First-principles data

GaMg2CuS4 (space group No. 121); DFT (r2SCAN); u_rms,∥c(Cu, 298 K) 0.140 angstrom; rms vibrational amplitude of copper in a direction perpendicular to c at 298 K 0.127 angstrom; u_rms,∥c(Mg, 298 K) 0.107 angstrom; rms vibrational amplitude of magnesium in a direction perpendicular to c at 298 K 0.108 angstrom; u_rms,∥c(Ga, 298 K) 0.094 angstrom; rms vibrational amplitude of gallium in a direction perpendicular to c at 298 K 0.096 angstrom
Ir2YSi2 (space group No. 129); DFT (r2SCAN); u_rms,∥c(Y, 298 K) 0.077 angstrom; rms vibrational amplitude of yttrium in a direction perpendicular to c at 298 K 0.078 angstrom; u_rms,∥c(Ir, 298 K) 0.067 angstrom; rms vibrational amplitude of iridium in a direction perpendicular to c at 298 K 0.066 angstrom; u_rms,∥c(Si, 298 K) 0.073 angstrom; rms vibrational amplitude of silicon in a direction perpendicular to c at 298 K 0.076 angstrom
ScGeMoO6 (space group No. 102); r²SCAN+U; u_rms,∥c(Sc, 298 K) 0.060 angstrom; rms vibrational amplitude of scandium in a direction perpendicular to c at 298 K 0.068 angstrom; u_rms,∥c(Ge, 298 K) 0.053 angstrom; rms vibrational amplitude of germanium in a direction perpendicular to c at 298 K 0.058 angstrom; u_rms,∥c(Mo, 298 K) 0.050 angstrom; rms vibrational amplitude of molybdenum in a direction perpendicular to c at 298 K 0.055 angstrom
Ga2Sr3N4 (space group No. 15); DFT (r2SCAN); Sr a-axis RMS displacement at 298 K 0.085 angstrom; rms displacement of Sr along the b axis at 298 K 0.083 angstrom; u_rms,∥c(Sr, 298 K) 0.096 angstrom; Ga a-axis RMS displacement at 298 K 0.071 angstrom; rms displacement of Ga along the b axis at 298 K 0.066 angstrom; u_rms,∥c(Ga, 298 K) 0.071 angstrom
double perovskite NbGdSr2O6; DFT (r2SCAN); Nb a-axis RMS displacement at 298 K 0.059 angstrom; rms displacement of Nb along the b axis at 298 K 0.059 angstrom; u_rms,∥c(Nb, 298 K) 0.059 angstrom; O a-axis RMS displacement at 298 K 0.092 angstrom; rms displacement of O along the b axis at 298 K 0.095 angstrom; u_rms,∥c(O, 298 K) 0.095 angstrom
NiNb2Se2S4 (space group No. 12); r²SCAN+rVV10; Ni a-axis RMS displacement at 298 K 0.104 angstrom; rms displacement of Ni along the b axis at 298 K 0.104 angstrom; u_rms,∥c(Ni, 298 K) 0.088 angstrom; Nb a-axis RMS displacement at 298 K 0.100 angstrom; rms displacement of Nb along the b axis at 298 K 0.073 angstrom; u_rms,∥c(Nb, 298 K) 0.082 angstrom
alpha-zinc pyrovanadate; DFT (r2SCAN); Zn a-axis RMS displacement at 298 K 0.106 angstrom; rms displacement of Zn along the b axis at 298 K 0.085 angstrom; u_rms,∥c(Zn, 298 K) 0.090 angstrom; V a-axis RMS displacement at 298 K 0.094 angstrom; rms displacement of V along the b axis at 298 K 0.094 angstrom; u_rms,∥c(V, 298 K) 0.078 angstrom
monoclinic CoBa2Si2O7; r²SCAN+U; Ba a-axis RMS displacement at 298 K 0.090 angstrom; rms displacement of Ba along the b axis at 298 K 0.086 angstrom; u_rms,∥c(Ba, 298 K) 0.089 angstrom; Co a-axis RMS displacement at 298 K 0.083 angstrom; rms displacement of Co along the b axis at 298 K 0.092 angstrom; u_rms,∥c(Co, 298 K) 0.079 angstrom
BaSrMnS3 (space group Pnma); r²SCAN+rVV10; Ba a-axis RMS displacement at 298 K 0.096 angstrom; rms displacement of Ba along the b axis at 298 K 0.097 angstrom; u_rms,∥c(Ba, 298 K) 0.096 angstrom; Sr a-axis RMS displacement at 298 K 0.098 angstrom; rms displacement of Sr along the b axis at 298 K 0.091 angstrom; u_rms,∥c(Sr, 298 K) 0.103 angstrom
Sc6TaO12 (space group R-3); DFT (r2SCAN); u_rms,∥c(Sc, 298 K) 0.075 angstrom; rms vibrational amplitude of scandium in a direction perpendicular to c at 298 K 0.081 angstrom; u_rms,∥c(Ta, 298 K) 0.066 angstrom; rms vibrational amplitude of tantalum in a direction perpendicular to c at 298 K 0.071 angstrom; u_rms,∥c(O, 298 K) 0.082 angstrom; rms vibrational amplitude of oxygen in a direction perpendicular to c at 298 K 0.089 angstrom
RuNiF6 (space group No. 148); r²SCAN+U; u_rms,∥c(Ni, 298 K) 0.082 angstrom; rms vibrational amplitude of nickel in a direction perpendicular to c at 298 K 0.087 angstrom; u_rms,∥c(Ru, 298 K) 0.074 angstrom; rms vibrational amplitude of ruthenium in a direction perpendicular to c at 298 K 0.079 angstrom; u_rms,∥c(F, 298 K) 0.112 angstrom; rms vibrational amplitude of fluorine in a direction perpendicular to c at 298 K 0.108 angstrom
Ca5Ge3 (space group I4/mcm); DFT (r2SCAN); u_rms,∥c(Ca, 298 K) 0.124 angstrom; rms vibrational amplitude of calcium in a direction perpendicular to c at 298 K 0.106 angstrom; u_rms,∥c(Ge, 298 K) 0.111 angstrom; rms vibrational amplitude of germanium in a direction perpendicular to c at 298 K 0.095 angstrom
Cr11K3S18 (space group No. 12); DFT (r2SCAN); S a-axis RMS displacement at 298 K 0.080 angstrom; rms displacement of S along the b axis at 298 K 0.076 angstrom; u_rms,∥c(S, 298 K) 0.083 angstrom
rubidium hexafluorozirconate (space group No. 164); DFT (r2SCAN); u_rms,∥c(Rb, 298 K) 0.147 angstrom; rms vibrational amplitude of rubidium in a direction perpendicular to c at 298 K 0.140 angstrom; u_rms,∥c(Zr, 298 K) 0.118 angstrom; rms vibrational amplitude of zirconium in a direction perpendicular to c at 298 K 0.107 angstrom; u_rms,∥c(F, 298 K) 0.170 angstrom; rms vibrational amplitude of fluorine in a direction perpendicular to c at 298 K 0.171 angstrom
y-yttrium disilicate; DFT (r2SCAN); Y a-axis RMS displacement at 298 K 0.074 angstrom; rms displacement of Y along the b axis at 298 K 0.064 angstrom; u_rms,∥c(Y, 298 K) 0.069 angstrom; Si a-axis RMS displacement at 298 K 0.061 angstrom; rms displacement of Si along the b axis at 298 K 0.067 angstrom; u_rms,∥c(Si, 298 K) 0.062 angstrom
zinc orthoarsenite (space group No. 14); DFT (r2SCAN); O a-axis RMS displacement at 298 K 0.133 angstrom; rms displacement of O along the b axis at 298 K 0.115 angstrom; u_rms,∥c(O, 298 K) 0.123 angstrom